1. CuNiF$_6$ (P-1): r2SCAN+U (remark: the magnetic order is undecided) net magnetic moment μ 0.00 Bohr magnetons per atom
2. AlSnF$_7$ (C222$_1$): r2SCAN net magnetic moment μ 0.00 Bohr magnetons per atom
3. NbV7O8 (Cmm2): HSE06 net magnetic moment μ 0.00 Bohr magnetons per atom
4. MnFe$_6$In$_3$GaTiO$_{18}$ (P3): r2SCAN+U (remark: the magnetic order is undecided) net magnetic moment μ 0.17 Bohr magnetons per atom
5. CuVO$_3$ (Im-3): r2SCAN+U net magnetic moment μ 0.00 Bohr magnetons per atom
6. Ag$_2$SiO$_5$ (P-1): r2SCAN net magnetic moment μ 0.00 Bohr magnetons per atom
7. La$_5$Cu$_5$O$_{13}$ (P4/m): r2SCAN+U net magnetic moment μ 0.00 Bohr magnetons per atom
8. CuNiFeKrS$_4$ (P2$_1$/m): r2SCAN+rVV10 net magnetic moment μ 0.00 Bohr magnetons per atom